Computed values

Mg5S4Te in R3m by PBEsol (remark: without LO-TO splitting) => ω_max(Γ) 394 1/cm
OsGaOCl4 in C2/m by r2SCAN+rVV10 => ΔH_f -0.9 eV atom⁻¹